Simulation summary

PBEsol run on trigonal In2AlAsSb2 [P3m1, No. 156], V_Sb^× defect (site 3 of 4), 36-atom cell, from the pure elements (remark: doubtful) finished: energy of formation = 2.71 eV
AM05 run on tetragonal intermetallic MgHf3Pd4 [P4/mmm, No. 123], N_i^× defect, 32-atom cell, from the pure elements (remark: doubtful: it includes the strain energy of another functional's geometry) finished: energy of formation = -2.24 eV
PBEsol run on Ga2Al2NP3 [P1], neutral Al vacancy (next to 2 N), 32-atom cell, from the pure elements finished: energy of formation = 3.98 eV
r2SCAN run on trigonal Zr6CN2 [P-31m, No. 162], V_N^× defect, 27-atom cell, from the pure elements finished: energy of formation = 4.39 eV
PBEsol run on orthorhombic barium mercury antimonide Ba2HgSb2 [Cmc21, No. 36], V_Hg^× defect, 30-atom cell, from the pure elements (remark: doubtful) finished: energy of formation = 1.73 eV
r2SCAN run on Ca2Zn6Si3 [P31m], neutral Si-on-Zn antisite (4-fold site), 33-atom cell, from the pure elements finished: energy of formation = 0.35 eV
PBEsol run on orthorhombic ordered Mg0.5Cd0.5S0.75Se0.25 [Cmmm, No. 65], Cd_Mg^× defect, 32-atom cell, from the pure elements finished: energy of formation = 1.76 eV
MACE-MPA-0 (machine-learned potential) run on In5AlAsSb5 [Cm], neutral In-on-Sb antisite (site 4 of 5), 36-atom cell, from the pure elements finished: energy of formation = 1.02 eV
PBEsol run on cubic lithium technetium fluoride LiTcF6 [Fm-3m, No. 225], Li_Tc^× defect, 32-atom cell, from the pure elements finished: energy of formation = 7.77 eV
PBEsol run on monoclinic cadmium gallium aluminum oxide CdGa5Al5O16 [Cm, No. 8], V_O^× defect (site 4 of 12), 27-atom cell, from the pure elements finished: energy of formation = 5.39 eV
r2SCAN+D4 run on monoclinic Al6AsSb5 [Cm, No. 8], As_Sb^× defect (site 5 of 5), 48-atom cell, from the pure elements finished: energy of formation = -0.55 eV
optB88-vdW run on tetragonal intermetallic RhPd2Cu5 [I4/mmm, No. 139], V_Pd^× defect, 32-atom cell, from the pure elements (remark: doubtful: it includes the strain energy of another functional's geometry) finished: energy of formation = 0.95 eV